DFT results

HSEsol predicts that Pb$_{3}$Mg$_{2}$O$_{8}$ (C2/m, #12) has a theoretical bandgap of 1.15 eV.
DFT (r2SCAN) predicts that the (100) surface of Th3IrH4O4 (Amm2) has a surface energy γ of 0.71 J m⁻².
derived from G0W0@HSE06 predicts that CuAu-ordered InAlAs$_{2}$ (P$\bar{4}$m2, #115) has an E$_{g}$(G0W0) − E$_{g}$(HSE06) of 0.33 eV.
DFT (r2SCAN) predicts that GaZr$_{2}$MoN$_{5}$ (P1, #1) has an enthalpy of formation of -1.19 eV/atom.